First-principles data

We ran r2SCAN+U shifted to the HSE06 gap on Li4ZnFeO6 (C2) and found that its refractive index at 589 nm in a direction 15° from the b axis is 2.03, its refractive index at 589 nm in a direction 40° from the a axis is 2.59 and its principal refractive index at 589 nm (axis inclined 24° to c) is 2.53.